Calculations on an O atom (neighbours Zn at 1.95 Å (which has 4 O), Zn at 1.95 Å (5 O), In at 2.04 Å (5 O); 2.46 Å from the defect) at interstitial H (charge -1; as H on metal; nearest metals In at 1.7 Å, Zn at 2.7 Å, In at 2.7 Å, Zn at 3.9 Å and Ga at 3.9 Å) in reduced-density amorphous InGaZnO4 (ρ = 5.53 g cm⁻³) with r2SCAN ΔSCF (remark: not checked against measurements; a learned potential made the glass; usually not the lowest form at this charge; includes a lasting rearrangement of the glass; without the cell's charged background, about 0.2 eV higher per unit of positive charge) yield a core-electron binding energy shift ΔCEBE of O 1s from the O mean in the defect-free film of -0.86 eV.